Relaxed structures from a DFT study of interstitial Cu at the Ga core of the 90° Shockley partial in GaSb (F-43m)

They can include metastable forms and reference structures, such as a clean host or a free molecule. Learned potentials proposed many of the starting structures, and made any amorphous part.

The defect in the dipole's cell (CuGa288Sb288, net moment 1 μB), relaxed in r2SCAN:
577
Lattice="21.2393 -21.3152 0.0118 23.7565 21.3152 -0.032 0 0 17.3492" pbc="T T T"
Sb 22.119 -18.204 0.02
Ga 24.591 -17.303 0.028
Sb 16.973 -14.641 0.012
Sb 24.487 -14.647 0.016
Ga 19.48 -13.75 0.016
Ga 26.951 -13.708 0.016
Sb 11.88 -11.109 0.022
Sb 19.442 -11.088 0.009
Sb 26.92 -11.07 0.004
Ga 21.951 -10.206 0.008
Sb 29.428 -7.561 -0.006
Sb 21.981 -7.548 0.005
Ga 9.295 -6.661 0.026
Ga 24.487 -6.656 0.001
Ga 31.917 -6.692 0.012
Sb 9.201 -3.998 0.037
Sb 24.601 -4 0.002
Sb 31.951 -4.049 0.002
Ga 4.148 -3.1 0.025
Ga 27.106 -3.096 -0.006
Sb 20.006 -0.461 -0.005
Ga 1.231 0.453 0.047
Ga 22.523 0.457 -0.012
Sb 22.863 3.103 -0.008
Sb 38.347 3.058 -0.001
Sb 8.271 3.153 0.004
Ga 25.391 4.005 -0.004
Ga 40.84 4.015 -0.01
Sb 33.094 6.582 0.014
Sb 18.108 6.743 -0.006
Sb 25.505 6.663 -0.003
Ga 28.027 7.542 0.003
Ga 35.622 7.508 -0.01
Ga 20.592 7.599 -0.01
Sb 13.132 10.204 -0.018
Sb 20.593 10.236 -0.006
Sb 28.061 10.205 -0.002
Ga 15.618 11.059 0.018
Ga 23.079 11.123 -0.011
Ga 30.579 11.081 0.011
Sb 30.546 13.75 -0.002
Sb 23.031 13.774 -0.015
Ga 18.058 14.582 -0.022
Ga 25.521 14.662 -0.012
Sb 25.412 17.317 -0.018
Ga 20.405 18.183 -0.019
Sb 3.774 -0.444 0.123
Ga 8.52 0.486 0.121
Ga 33.053 3.88 0.051
Sb 15.588 13.69 0.053
Ga 34.45 -3.265 0.153
Sb 34.938 -0.681 0.613
Cu 11.718 0.653 1.734
Sb 37.582 -0.645 1.903
Sb 11.863 3.162 2.044
Ga 13.166 -6.58 2.113
Sb 13.211 -3.895 2.066
Ga 15.813 -3.036 2.108
Sb 31.051 -0.483 2.107
Sb 16.234 -0.385 2.14
Ga 18.786 0.452 2.145
Ga 26.218 0.461 2.132
Ga 42.522 0.473 2.143
Ga 14.304 4.111 2.126
Ga 9.412 7.614 2.126
Sb 21.656 17.286 2.146
Ga 24.122 18.194 2.149
Sb 18.388 -18.192 2.179
Ga 20.875 -17.29 2.188
Sb 20.752 -14.638 2.181
Sb 28.19 -14.61 2.167
Ga 15.653 -13.803 2.181
Ga 23.244 -13.752 2.182
Sb 15.649 -11.114 2.175
Sb 23.202 -11.097 2.173
Sb 30.627 -11.08 2.156
Ga 33.129 -10.273 2.16
Ga 10.619 -10.182 2.196
Ga 18.172 -10.212 2.181
Ga 25.69 -10.198 2.176
Sb 33.115 -7.651 2.16
Sb 10.627 -7.486 2.192
Sb 18.208 -7.538 2.183
Sb 25.715 -7.548 2.169
Ga 20.737 -6.661 2.175
Ga 28.21 -6.668 2.161
Sb 5.457 -3.968 2.201
Sb 20.857 -3.998 2.181
Sb 28.3 -4.014 2.159
Ga 38 -3.251 2.15
Ga 23.384 -3.099 2.169
Ga 30.795 -3.142 2.176
Ga 7.966 -3.026 2.248
Sb 23.684 -0.447 2.172
Sb 4.595 3.102 2.184
Sb 19.157 3.1 2.165
Sb 26.631 3.102 2.161
Ga 36.927 3.849 2.159
Ga 21.659 3.999 2.166
Ga 29.203 3.97 2.165
Ga 7.024 4.069 2.154
Sb 29.291 6.642 2.169
Sb 36.882 6.56 2.153
Sb 14.349 6.733 2.16
Sb 21.77 6.657 2.162
Ga 31.84 7.49 2.197
Ga 16.845 7.556 2.166
Ga 24.27 7.56 2.165
Sb 16.856 10.189 2.179
Sb 24.309 10.221 2.162
Sb 31.866 10.186 2.177
Ga 19.333 11.087 2.164
Ga 26.813 11.115 2.165
Sb 19.292 13.733 2.161
Sb 26.788 13.779 2.161
Ga 21.766 14.635 2.156
Ga 29.296 14.68 2.17
Sb 23.78 20.852 2.167
Ga 35.59 -6.806 2.26
Sb 35.56 -4.179 2.34
Ga 5.09 0.459 2.275
Sb 34.279 2.995 2.271
Sb 7.689 -0.356 2.472
Ga 33.512 0.43 2.545
Sb 12.512 -0.384 3.9
Sb 41.236 -0.464 4.241
Ga 38.661 0.444 4.172
Sb 16.971 -14.654 4.344
Ga 19.481 -13.761 4.347
Sb 19.447 -11.1 4.342
Sb 26.908 -11.116 4.341
Ga 14.392 -10.173 4.335
Ga 21.955 -10.214 4.342
Ga 29.387 -10.241 4.331
Sb 21.989 -7.556 4.336
Sb 29.381 -7.613 4.332
Sb 14.407 -7.48 4.316
Ga 31.881 -6.841 4.329
Ga 24.492 -6.657 4.336
Ga 16.945 -6.596 4.337
Sb 31.876 -4.228 4.319
Sb 39.215 -4.066 4.342
Sb 24.607 -4.003 4.33
Sb 17.022 -3.914 4.337
Ga 19.6 -3.082 4.335
Ga 27.114 -3.11 4.328
Ga 12.034 -2.973 4.278
Sb 27.375 -0.456 4.313
Ga 15.011 0.447 4.334
Ga 29.87 0.436 4.257
Ga 1.247 0.46 4.337
Ga 22.468 0.457 4.347
Sb 15.427 3.099 4.284
Sb 22.866 3.101 4.334
Sb 38.319 3.089 4.31
Sb 8.215 3.23 4.345
Ga 17.923 3.981 4.323
Ga 25.396 4.007 4.327
Ga 40.84 4.001 4.307
Ga 10.678 4.123 4.263
Sb 18.036 6.633 4.331
Sb 10.661 6.746 4.271
Sb 25.515 6.67 4.33
Ga 20.527 7.531 4.327
Ga 35.627 7.495 4.334
Ga 13.136 7.604 4.329
Ga 28.038 7.562 4.33
Sb 13.125 10.225 4.334
Sb 20.563 10.182 4.326
Sb 28.085 10.233 4.33
Ga 23.049 11.09 4.33
Ga 30.608 11.133 4.335
Sb 23.012 13.746 4.326
Sb 30.612 13.821 4.331
Ga 18.056 14.603 4.335
Ga 25.501 14.639 4.326
Sb 25.386 17.295 4.32
Ga 20.41 18.201 4.306
Sb 22.129 -18.202 4.356
Ga 24.603 -17.302 4.365
Sb 24.482 -14.654 4.351
Ga 26.957 -13.76 4.351
Sb 11.881 -11.119 4.358
Ga 9.376 -6.52 4.368
Sb 9.394 -3.813 4.38
Ga 4.113 -3.12 4.358
Sb 3.754 -0.46 4.367
Sb 19.903 -0.43 4.375
Sb 30.431 3.056 4.357
Ga 33.055 3.884 4.449
Sb 33.09 6.582 4.397
Ga 15.625 11.037 4.355
Sb 15.607 13.661 4.387
Ga 34.29 -3.291 4.506
Ga 8.802 0.671 4.767
Sb 33.797 -0.697 5.004
Ga 11.066 0.625 5.817
Sb 31.17 -0.666 6.271
Sb 37.679 -0.5 6.408
Ga 42.488 0.453 6.421
Sb 11.82 3.131 6.406
Sb 18.362 -18.207 6.514
Ga 20.859 -17.308 6.523
Sb 20.742 -14.651 6.52
Sb 28.19 -14.611 6.534
Ga 23.237 -13.766 6.522
Ga 15.704 -13.75 6.512
Sb 15.675 -11.078 6.499
Sb 23.193 -11.111 6.514
Sb 30.635 -11.1 6.495
Ga 10.621 -10.181 6.525
Ga 18.192 -10.19 6.503
Ga 25.682 -10.217 6.508
Ga 33.122 -10.248 6.516
Sb 25.702 -7.569 6.506
Sb 33.111 -7.624 6.523
Sb 10.628 -7.485 6.53
Sb 18.223 -7.524 6.489
Ga 20.75 -6.652 6.498
Ga 28.197 -6.71 6.509
Ga 13.162 -6.569 6.506
Sb 28.261 -4.067 6.504
Sb 5.419 -4.012 6.518
Sb 20.87 -3.993 6.486
Sb 13.204 -3.882 6.5
Ga 30.751 -3.266 6.474
Ga 37.961 -3.164 6.49
Ga 7.909 -3.062 6.525
Ga 23.4 -3.096 6.496
Ga 15.789 -3.008 6.542
Sb 23.723 -0.447 6.492
Ga 26.245 0.473 6.495
Sb 4.597 3.114 6.524
Sb 19.12 3.087 6.496
Sb 26.619 3.116 6.502
Ga 14.296 4.02 6.466
Ga 21.634 3.987 6.493
Ga 29.174 3.998 6.498
Ga 37.038 3.979 6.517
Ga 7.042 4.07 6.536
Sb 21.756 6.647 6.497
Sb 36.952 6.649 6.499
Sb 14.331 6.664 6.481
Sb 29.281 6.663 6.505
Ga 16.822 7.524 6.5
Ga 24.261 7.545 6.497
Ga 31.818 7.537 6.533
Ga 9.428 7.581 6.46
Sb 16.849 10.161 6.517
Sb 24.3 10.204 6.497
Sb 31.858 10.218 6.512
Ga 19.329 11.061 6.494
Ga 26.805 11.093 6.499
Sb 19.3 13.706 6.488
Sb 26.77 13.754 6.495
Ga 21.764 14.643 6.49
Ga 29.275 14.643 6.495
Sb 21.658 17.3 6.48
Ga 24.127 18.206 6.487
Sb 23.797 20.868 6.47
Ga 35.599 -6.803 6.559
Sb 35.568 -4.176 6.611
Sb 7.312 -0.448 6.645
Ga 4.841 0.451 6.578
Ga 18.63 0.451 6.552
Sb 34.52 3.052 6.611
Sb 16.016 -0.343 6.667
Ga 35.237 0.472 6.875
Sb 11.034 -0.435 8.286
Sb 14.445 -7.524 8.646
Sb 39.212 -4.098 8.634
Ga 11.703 -3.027 8.572
Sb 19.999 -0.456 8.637
Sb 27.559 -0.455 8.59
Sb 41.38 -0.468 8.626
Ga 30.152 0.442 8.573
Ga 38.889 0.421 8.557
Ga 22.523 0.455 8.65
Sb 30.48 3.088 8.636
Ga 10.68 4.092 8.585
Sb 10.652 6.714 8.627
Ga 13.134 7.567 8.646
Ga 18.056 14.577 8.647
Ga 20.405 18.183 8.649
Sb 22.123 -18.205 8.696
Ga 24.6 -17.306 8.7
Sb 24.491 -14.65 8.693
Sb 16.974 -14.643 8.685
Ga 19.481 -13.749 8.687
Ga 26.958 -13.716 8.689
Sb 11.883 -11.103 8.697
Sb 19.444 -11.085 8.677
Sb 26.924 -11.076 8.682
Ga 14.406 -10.201 8.673
Ga 21.953 -10.203 8.679
Ga 29.42 -10.221 8.673
Sb 29.433 -7.573 8.679
Sb 21.987 -7.543 8.671
Ga 24.495 -6.651 8.673
Ga 31.921 -6.699 8.686
Ga 9.297 -6.635 8.699
Ga 16.981 -6.644 8.666
Sb 31.965 -4.052 8.686
Sb 9.203 -3.971 8.706
Sb 17.1 -3.982 8.65
Sb 24.618 -3.991 8.667
Ga 4.14 -3.108 8.7
Ga 19.653 -3.104 8.663
Ga 27.133 -3.095 8.671
Ga 1.215 0.45 8.717
Sb 8.268 3.102 8.678
Sb 22.858 3.102 8.663
Sb 38.348 3.054 8.672
Sb 15.518 3.233 8.664
Ga 33.081 3.91 8.723
Ga 25.387 4.005 8.671
Ga 40.842 4.011 8.663
Ga 17.998 4.057 8.665
Sb 33.1 6.602 8.686
Sb 18.069 6.688 8.671
Sb 25.503 6.663 8.67
Ga 28.027 7.54 8.678
Ga 35.63 7.517 8.666
Ga 20.554 7.567 8.666
Sb 13.125 10.191 8.657
Sb 20.575 10.213 8.669
Sb 28.063 10.205 8.673
Ga 15.616 11.038 8.682
Ga 23.062 11.109 8.665
Ga 30.58 11.087 8.686
Sb 15.591 13.668 8.713
Sb 23.021 13.763 8.661
Sb 30.55 13.757 8.673
Ga 25.512 14.654 8.664
Sb 25.403 17.311 8.658
Ga 34.469 -3.271 8.824
Sb 3.751 -0.453 8.785
Ga 8.567 0.422 8.787
Ga 14.927 0.673 8.96
Sb 34.991 -0.689 9.277
Ga 12.669 0.643 10.032
Sb 37.602 -0.66 10.596
Sb 13.228 -3.867 10.689
Sb 11.91 3.137 10.712
Sb 28.194 -14.622 10.846
Sb 15.656 -11.114 10.847
Sb 23.202 -11.094 10.846
Sb 30.637 -11.122 10.842
Ga 33.123 -10.27 10.831
Ga 25.691 -10.193 10.849
Sb 33.109 -7.648 10.842
Sb 18.218 -7.539 10.846
Sb 25.72 -7.541 10.843
Ga 20.747 -6.66 10.843
Ga 28.216 -6.657 10.837
Ga 13.173 -6.559 10.776
Sb 20.878 -3.998 10.837
Sb 28.321 -4.003 10.841
Ga 38.014 -3.268 10.822
Ga 23.408 -3.093 10.836
Ga 15.857 -3.045 10.8
Sb 31.128 -0.481 10.833
Sb 16.414 -0.427 10.842
Sb 23.77 -0.447 10.8
Ga 18.908 0.451 10.841
Ga 26.327 0.454 10.782
Ga 42.508 0.469 10.815
Sb 19.159 3.105 10.832
Sb 26.655 3.104 10.823
Ga 36.935 3.857 10.833
Ga 21.657 4.004 10.835
Ga 29.226 3.958 10.843
Ga 7.039 4.058 10.812
Ga 14.309 4.161 10.801
Sb 29.304 6.636 10.837
Sb 36.889 6.566 10.828
Sb 21.77 6.659 10.833
Sb 14.36 6.767 10.837
Ga 9.434 7.555 10.811
Ga 16.857 7.57 10.84
Ga 24.27 7.561 10.838
Sb 24.307 10.22 10.836
Ga 19.334 11.092 10.837
Ga 26.812 11.112 10.839
Sb 19.29 13.737 10.834
Sb 26.784 13.774 10.836
Ga 21.763 14.637 10.83
Ga 29.291 14.672 10.845
Sb 21.65 17.288 10.82
Ga 24.117 18.194 10.824
Sb 23.767 20.851 10.84
Sb 18.385 -18.195 10.854
Ga 20.873 -17.29 10.86
Sb 20.751 -14.637 10.853
Ga 15.659 -13.801 10.855
Ga 23.242 -13.749 10.852
Ga 10.624 -10.171 10.87
Ga 18.178 -10.212 10.85
Sb 10.634 -7.471 10.861
Ga 35.597 -6.838 10.917
Sb 5.446 -3.978 10.877
Ga 30.823 -3.137 10.868
Ga 7.954 -3.042 10.919
Ga 5.043 0.454 10.94
Sb 34.295 3.018 10.937
Sb 4.6 3.102 10.864
Ga 31.847 7.497 10.874
Sb 16.858 10.198 10.854
Sb 31.871 10.194 10.851
Sb 35.587 -4.221 10.989
Sb 7.621 -0.383 11.101
Ga 33.613 0.44 11.204
Sb 12.696 -0.383 12.568
Ga 12.08 -2.983 12.913
Sb 41.236 -0.464 12.925
Ga 38.662 0.444 12.864
Sb 15.457 3.123 12.944
Ga 10.69 4.026 12.909
Sb 22.124 -18.2 13.029
Ga 24.597 -17.295 13.035
Sb 16.971 -14.656 13.019
Sb 24.478 -14.648 13.024
Ga 19.48 -13.76 13.021
Ga 26.953 -13.753 13.018
Sb 11.884 -11.117 13.029
Sb 19.448 -11.099 13.015
Sb 26.91 -11.108 13.013
Ga 14.395 -10.173 13.004
Ga 21.956 -10.211 13.015
Ga 29.39 -10.229 12.994
Sb 21.993 -7.552 13.009
Sb 29.388 -7.599 13.005
Sb 14.417 -7.479 12.976
Ga 31.883 -6.801 13.009
Ga 16.964 -6.624 13.012
Ga 24.496 -6.649 13.01
Ga 9.389 -6.507 13.04
Sb 31.908 -4.186 13.022
Sb 39.217 -4.07 13.024
Sb 17.066 -3.952 13.003
Sb 24.621 -3.995 13.004
Sb 9.413 -3.791 13.048
Ga 4.109 -3.123 13.033
Ga 19.642 -3.096 13.003
Ga 27.129 -3.098 13.011
Sb 3.735 -0.464 13.043
Sb 20.063 -0.454 13.017
Sb 27.432 -0.45 13
Ga 29.955 0.403 13.031
Ga 1.231 0.461 13.013
Ga 15.191 0.455 12.99
Ga 22.591 0.456 12.995
Sb 30.441 3.046 13.04
Sb 22.896 3.109 12.99
Sb 38.315 3.089 12.989
Sb 8.2 3.221 13.04
Ga 17.948 4 12.995
Ga 25.42 4.007 12.994
Ga 40.836 3.999 12.983
Sb 10.687 6.68 12.976
Sb 18.05 6.65 13.005
Sb 25.528 6.672 12.997
Ga 20.54 7.541 13.001
Ga 35.629 7.497 13.008
Ga 13.136 7.621 12.998
Ga 28.051 7.56 13
Sb 13.117 10.238 13.008
Sb 20.567 10.191 13
Sb 28.093 10.234 13
Ga 15.624 11.039 13.031
Ga 23.053 11.095 13.004
Ga 30.616 11.138 13.011
Sb 23.011 13.75 13
Sb 30.622 13.829 13.005
Ga 18.053 14.6 13.01
Ga 25.5 14.64 13
Sb 25.382 17.295 12.995
Ga 20.409 18.2 12.984
Ga 34.356 -3.296 13.141
Ga 33.055 3.881 13.124
Sb 33.095 6.58 13.072
Sb 15.602 13.662 13.066
Ga 8.678 0.646 13.369
Sb 33.942 -0.721 13.565
Ga 10.976 0.575 14.334
Sb 31.293 -0.579 15.08
Sb 37.702 -0.502 15.108
Ga 42.49 0.454 15.104
Ga 14.362 4.09 15.123
Ga 9.42 7.597 15.116
Sb 18.359 -18.206 15.19
Ga 20.854 -17.305 15.197
Sb 20.74 -14.648 15.195
Sb 28.183 -14.596 15.204
Ga 15.7 -13.752 15.186
Ga 23.234 -13.76 15.196
Sb 15.674 -11.08 15.171
Sb 23.193 -11.104 15.189
Sb 30.632 -11.087 15.156
Ga 10.626 -10.179 15.198
Ga 18.194 -10.2 15.182
Ga 25.682 -10.205 15.18
Ga 33.12 -10.236 15.193
Sb 25.707 -7.556 15.181
Sb 33.109 -7.613 15.198
Sb 10.638 -7.481 15.202
Sb 18.229 -7.536 15.172
Ga 35.599 -6.793 15.241
Ga 20.754 -6.659 15.176
Ga 28.201 -6.679 15.178
Ga 13.18 -6.575 15.168
Sb 5.426 -4.008 15.192
Sb 20.881 -4.001 15.168
Sb 28.287 -4.035 15.185
Sb 13.242 -3.879 15.153
Ga 30.765 -3.155 15.155
Ga 37.966 -3.165 15.175
Ga 7.924 -3.069 15.202
Ga 23.409 -3.098 15.172
Ga 15.848 -3.047 15.203
Sb 16.285 -0.395 15.211
Sb 23.742 -0.45 15.181
Ga 4.826 0.459 15.245
Ga 18.834 0.456 15.174
Ga 26.253 0.469 15.173
Sb 4.586 3.12 15.196
Sb 11.887 3.093 15.204
Sb 19.173 3.107 15.154
Sb 26.628 3.114 15.178
Ga 21.677 4 15.156
Ga 29.183 4 15.179
Ga 37.024 3.972 15.195
Ga 7.024 4.089 15.22
Sb 36.948 6.643 15.174
Sb 14.347 6.718 15.151
Sb 21.777 6.659 15.167
Sb 29.284 6.665 15.18
Ga 31.823 7.533 15.209
Ga 16.846 7.552 15.174
Ga 24.279 7.551 15.167
Sb 16.854 10.187 15.198
Sb 24.309 10.211 15.169
Sb 31.863 10.217 15.188
Ga 19.338 11.073 15.169
Ga 26.813 11.096 15.17
Sb 19.302 13.715 15.165
Sb 26.776 13.758 15.166
Ga 21.766 14.648 15.166
Ga 29.281 14.646 15.167
Sb 21.658 17.305 15.158
Ga 24.128 18.209 15.164
Sb 23.8 20.87 15.154
Sb 35.57 -4.168 15.292
Sb 7.301 -0.45 15.331
Sb 34.509 3.033 15.289
Ga 35.249 0.455 15.523
Sb 10.919 -0.614 16.875
Ga 12.852 1.168 17.03
Ga 30.011 0.43 17.213
Ga 38.908 0.432 17.239
Ga 14.402 -10.205 17.345
Ga 29.412 -10.203 17.332
Sb 14.442 -7.525 17.324
Ga 16.98 -6.654 17.346
Sb 39.211 -4.096 17.32
Sb 17.107 -3.989 17.343
Ga 11.742 -3.15 17.266
Ga 19.659 -3.109 17.341
Sb 27.453 -0.455 17.324
Sb 41.39 -0.468 17.312
Ga 15.254 0.783 17.329
Sb 30.447 3.071 17.329
Sb 15.633 3.366 17.321
Ga 18.116 4.128 17.333
Ga 10.671 4.182 17.31
Sb 10.641 6.787 17.293
Ga 13.14 7.582 17.329
